Simulation summary

compound, symmetry, functional, formation energy [eV atom⁻¹]
GaRhLa, "P-62m, hexagonal", DFT-r2SCAN, -0.9